gas-phase dissociation nPrOH⁺ → CH2CH2OH⁺ (rearranged) + CH3, parent molecule: 1-propanol; ωB97M-V//ωB97X-D3(BJ) (remark: not checked against measurements); reaction energy for dissociation at 0 K 0.35 eV
the gas-phase dissociation CrOCl4⁻ → CrOCl3 + Cl⁻; ωB97M-V//ωB97X-D3(BJ) (remark: not checked against measurements); reaction energy for dissociation at 0 K 2.26 eV
Zr(SiH$_{3}$)Cl$_{3}$⁻(g) → Zr(SiH$_{3}$)Cl$_{2}$(g) + Cl⁻(g); ωB97M-V//ωB97X-D3(BJ) (remark: not checked against measurements); reaction energy for dissociation at 0 K 3.40 eV
the gas-phase dissociation SeCl(OEt)⁺ → SeCl + OEt⁺ (rearranged); ωB97M-V//ωB97X-D3(BJ) (remark: not checked against measurements); reaction energy for dissociation at 0 K -0.03 eV